Simulation summary

| Compound | Symmetry | Theory | Result |
|---|---|---|---|
| orthorhombic Sc4BSe3 | Cmmm | r²SCAN | interband ε2 (3 eV) 6.2; interband ε2 (5 eV) 9.0 |
| chalcopyrite MgSnP2 | - | r²SCAN | field gradient Vzz (Mg) 0.37 ×10²¹ V/m²; field gradient's asymmetry (Mg) 0.00; quadrupole coupling size (Mg) 1.78 MHz; highest NQR line (Mg) 0.535 MHz; field gradient Vzz (Sn) 0.125 ×10²¹ V/m²; field gradient's asymmetry (Sn) 0.00 |
| tetragonal Na4TiS4 | P-421c | r2SCAN + SOC | valence spin splitting 18 meV; conduction spin splitting 0.00 meV |
| monoclinic Sb2O2S | P21/m | r2SCAN + SOC | valence spin splitting 0.00 meV; valence spin splitting coefficient α 0.00 eV Å; conduction spin splitting 0.00 meV; conduction spin splitting coefficient α 0.00 eV Å |